Computed values

1. tetragonal Ag2Cu2O3 (I4_1/amd, no. 141): HSE06 hybrid DFT formation energy -0.42 eV/atom
2. triclinic MgN2O4Zr3 (P1, no. 1), (112) surface plane: r2SCAN meta-GGA surface energy 1.56 J/m2
3. monoclinic GaN5SiTi2 (P2_1/c, no. 14): r2SCAN meta-GGA volume 11.4 Å³/atom
4. Co2BeZn (P-6m2): r2SCAN meta-GGA (remark: the magnetic order is undecided) magnetic moment 0.00 μB/atom
5. cubic sodium hexafluoroniobate (NaNbF6) (Fm-3m, no. 225): HSE06 hybrid DFT calculated least direct gap 7.64 eV
6. InGa5N4 (P-4m2): r2SCAN meta-GGA magnetic moment 0.00 μB/atom
7. triclinic Al3La3O18ReSr3Ti2 (P1, no. 1): HSE06 hybrid DFT magnetic moment 0.00 μB/atom
8. triclinic Fe13Si2 (P-1, no. 2), (113) surface plane: r2SCAN meta-GGA surface energy 2.36 J/m2